DFT results

- W (110) on a LaScO<sub>3</sub> (010) (orthorhombic perovskite type) substrate: r²SCAN+rVV10 metal–substrate distance 1.63 Å
- La<sub>11</sub>Ir<sub>4</sub>In<sub>9</sub> (space group #65), Mössbauer hyperfine parameters of 193Ir: DFT (r2SCAN) nuclear quadrupole splitting of Ir 6.12 mm/s, electric field gradient V<sub>zz</sub> at Ir 37.9 ×10²¹ V/m², EFG asymmetry parameter η at the Ir site 0.54
- BaSrGe (space group #62), conduction-band electrons: HSE06 with spin–orbit coupling maximum power factor per unit relaxation time (PF/τ) at 600 K 7.9 ×10¹⁰ W/(m K² s), maximum power factor per unit relaxation time (PF/τ) at 900 K 17 ×10¹⁰ W/(m K² s)
- LaCuSi (space group #194): HSE06 with spin–orbit coupling intrinsic Seebeck coefficient at room temperature with DOS scattering 16 μV K⁻¹